Calculated properties

amorphous ternary oxide containing indium and zinc in a mole ratio of 5 to 1, In atom (bonded to 5 O and 1 H; to 6 O without the defect; 1.96 Å from the defect) at an O vacancy holding one H (charge -1; as H on metal; the missing O was bonded to 3 In; nearest metals In at 1.9 Å, In at 2.0 Å, In at 3.4 Å, In at 3.5 Å and Zn at 3.5 Å) | r2SCAN (remark: such values missed their lab check, which had only other elements; a learned potential made the glass; it may ionize in a larger cell; metals trap two of the electrons, and in HSE06 such forms are almost never as stable as charge +1) | C_Q(¹¹⁵In): -108 MHz | η (EFG): 0.35
the reaction N2O* → NO* + N* on Mo(110) precovered with 2.3 (EtCp) per nm², 1.75 nm² cell | optB88-vdW//rev-vdW-DF2 (remark: the same calculation in rev-vdW-DF2 missed its lab check on clean surfaces' barriers; an adsorbed state may be short-lived; it may split as it lands) | activation barrier relative to the adsorbed reactant: 0.53 eV
amorphous oxide with a metal composition of In:Ga:Zn = 2:3:1, O atom (neighbours Ga at 1.85 Å (which has 4 O), In at 2.09 Å (5 O), In at 2.14 Å (4 O); 2.57 Å from the defect) at an O vacancy (charge +2; the missing O was bonded to 3 In; nearest metals In at 2.2 Å, In at 2.4 Å, In at 2.7 Å, Ga at 2.8 Å and Zn at 3.3 Å), broadening = 1 eV, energy calibrated to expt. ZnO peak | r2SCAN with a full core hole (remark: such values missed their lab check; a learned potential made the glass) | leading-edge position of the O K-edge XAS at σ_abs = 0.25 Mb: 531.94 eV | normalized first moment of the O K-edge XAS spectrum over 528–548 eV: 538.28 eV | oxygen K-edge absorption peak energy (1st of 3 peaks): 533.0 eV | O K-edge absorption peak energy (2nd of 3 peaks): 537.1 eV | hν at O K-edge XAS peak 3 of 3: 540.3 eV
amorphous oxide with a metal composition of In:Ga:Zn = 4:1:1, O atom (bonded to 1 In, 1 Ga and 2 Zn; 3.78 Å from the defect) at interstitial H (charge -1; as H on metal; nearest metals Ga at 1.6 Å, Zn at 1.8 Å, In at 2.5 Å, Zn at 2.7 Å and Ga at 3.1 Å) | r2SCAN (remark: such values missed their lab check; a learned potential made the glass; usually not the lowest form at this charge; includes a lasting rearrangement of the glass) | ¹⁷O quadrupole coupling constant (C_Q): -3.21 MHz | η (EFG): 0.76
pristine (-111) facet of m-HfO2, N atom (bonded to 2 C and Zr, and to Hf of the surface; one of 2 alike) of intact adsorbed Zr(NMe2)4, adsorbed at an areal density of 0.76/nm² | PBEsol ΔSCF on r2SCAN+rVV10 geometries (remark: not checked against measurements) | change in N 1s binding energy from that of N bonded to 2 C and Zr in tetrakis(dimethylamino)zirconium vapour: -0.03 eV
3C-SiC (F-43m), interstitial Si, 3C polytype, charge +3, spin 1/2, about C3v symmetry, nucleus: Si with 4 C at 1.82 to 1.83 Å and 6 Si at 2.38 to 2.40 Å, part of the defect and with the most spin | PBEsol on HSE06 geometries (remark: the cell is far too small for this state; the isotropic part lacks core polarization) | ²⁹Si isotropic hf coupling (Axx + Ayy + Azz)/3: -2.15 MHz | b(²⁹Si) (A∥ = a + 2b): -1.95 MHz
Pt (platinum) (Fm-3m), freestanding 1.13-nm-thick (111)-oriented thin film, slab of 5 atomic layers, ordered H adlayer (7.5 atoms/nm²) on the top surface, 300 K, transport along [10-1] | RPBE on rescaled PBEsol geometries (remark: not checked against measurements) | ballistic conductance per width G/W at -0.2 eV relative to the Fermi level: 23.4 G₀/nm | ballistic conductance per width G/W at -0.1 eV relative to the Fermi level: 25.5 G₀/nm | ballistic conductance per width G/W at +0.1 eV relative to the Fermi level: 18.5 G₀/nm | ballistic conductance per width G/W at +0.2 eV relative to the Fermi level: 16.5 G₀/nm
molybdenite (molybdenum disulfide) (P63/mmc), Ru_Mo center | DD-RSH-CAM (remark: less sure for a partly filled d or f shell; a lower state may be missing) | (0/−) defect level below the bottom of the conduction band: 0.23 eV
(0001)-oriented β-Si3N4 with surface concentrations of 6.0 × 10¹⁴ NH2/cm² and 6.0 × 10¹⁴ NH/cm², Cl atom (in a molecule with no bond to the surface; bonded to Cl; accepting an H bond from N) of intact adsorbed Cl2, adsorbed at an areal density of 0.67/nm² | r2SCAN ΔSCF on r2SCAN+rVV10 geometries (remark: its lab check passed, but had no case like this; less sure, as electrons probably drifted into a level that the hole pulls down; a charge-transfer final state, so the main line may lie higher) | Cl 2p3/2 BE (vs. E_vac of the adsorbate-free surface, one-point calibration to experiment): 203.59 eV
*N2H4 → *NH2NH + *H on CO*-precovered Ru(0001), 9.8 CO* nm⁻², periodic surface cell of 1.02 square nanometres | r2SCAN+rVV10//rev-vdW-DF2 (remark: the same calculation in rev-vdW-DF2 missed its lab check on clean surfaces' barriers; any barrier to entering the layer is left out) | saddle-point energy with respect to the gaseous reactant: -1.29 eV
Al3Ti (titanium trialuminide) (I4/mmm), freestanding nanowire (growth direction [110], diameter 0.47 nm), D0_22, 6-atom repeat unit (Al4Ti2) | r2SCAN (remark: partly reconstructed from the ideal cut; magnetic here, unlike the bulk, perhaps spuriously) | mean change in bond length after relaxation, relative to the as-cut structure: -0.6 % | largest center-to-center distance between atoms across the nanowire: 3.4 Å
amorphous oxide with a metal composition of In:Ga:Zn = 2:1:3, O atom (neighbours Zn at 2.03 Å (which has 4 O), In at 2.10 Å (5 O), Zn at 2.17 Å (5 O), In at 2.17 Å (6 O); 3.36 Å from the defect) at an O vacancy (charge 0; the missing O was bonded to 2 In and 2 Zn; nearest metals Zn at 1.4 Å, In at 1.8 Å, Zn at 1.9 Å, In at 2.5 Å and In at 3.5 Å), broadening = 1 eV, energy calibrated to expt. ZnO peak | LAK with a full core hole on r2SCAN geometries (remark: not checked against measurements; a learned potential made the glass) | O K-edge absorption cross section at the 1st of 2 peaks: 0.90 Mb | σ_abs at O K-edge peak 2 of 2: 0.67 Mb